First-principles data

| Formula | Symmetry | System | Method | Remark | Isotropic ²⁹Si hyperfine coupling a [MHz] | Axial ²⁹Si hyperfine coupling b (A∥ = a + 2b) [MHz] |
|---|---|---|---|---|---|---|
| diamond cubic elemental silicon | - | vanadium at a substitutional site, charge 0, spin 1/2, about D2d symmetry, nucleus: Si with 4 Si at 2.35 to 2.36 Å, 3.88 Å from the atom with the most spin, mean of 8 alike | PBEsol on HSE06 geometries | the ground state is unsure; not a gapped ground state in this method; sensitive to the k-mesh; the isotropic part lacks core polarization | -27.2 | 0.41 |
| 3C-carborundum | F4̄3m | Si monovacancy adjacent to O at the C position, 3C polytype, charge 0, spin 1, about C3v symmetry, nucleus: Si with 4 C at 1.88 to 1.89 Å, 4.66 Å from the atom with the most spin, mean of 6 alike | PBEsol on HSE06 geometries | the isotropic part lacks core polarization | -1.90 | -0.48 |
| α-quartz SiO2 | P3221 | vacancy of Si, charge -3, spin 1/2, about C1 symmetry, nucleus: Si with 4 O at 1.61 to 1.62 Å, part of the defect, 3.88 Å from the atom with the most spin | DD-PBE0 on HSE06 geometries | HSE06, which gave the structure, may spread the hole too far; the isotropic part lacks core polarization | 0.01 | -0.23 |
| β-trisilicon tetranitride | P6₃/m | N monovacancy adjacent to P at the Si position, charge -3, spin 1/2, on the N site with 3 Si at a mean 1.74 Å, about Cs symmetry, nucleus: Si with 4 N at 1.62 to 1.77 Å, 3.41 Å from the atom with the most spin | r2SCAN on HSE06 geometries | its atoms moved far from the named sites; the isotropic part lacks core polarization | 8.41 | -0.42 |